Crystal; Symmetry; Functional; Remark; net spin moment [μB/atom]
TiWRe2; R-3m; GGA-PBEsol; -; 0.00
RhAsSe; P213; r²SCAN+D4; -; 0.00
yttrium tungstate (Y2W3O12); P-1; r²SCAN; -; 0.00
BaZn(BO3)F; P-6; GGA-PBEsol; -; 0.00
NdYIn2O6; P31m; r²SCAN+rVV10; 4f moments left out; 0.00
Mg2Mo3O8; R3m; r²SCAN; -; 0.00
Ta6O5N2; I4/mmm; r²SCAN; -; 0.00
K5(O2)Br3; Pcca; r²SCAN+rVV10; -; 0.00
Zr4O5N2; I4cm; HSE; -; 0.00
Li4MgZr15N20; P4/m; r²SCAN; -; 0.00
Hf2GeSiTe2; P-4m2; r²SCAN; -; 0.00
Li4CuZnSi2; P-4m2; GGA-PBEsol; -; 0.00
MgZn2Se3; Cc; r²SCAN; -; 0.00
AlRhO3; R3c; r²SCAN; -; 0.00
BaIn2O3; P6322; r²SCAN; -; 0.00
Mg3WO6; P21/c; r²SCAN+U; -; 0.00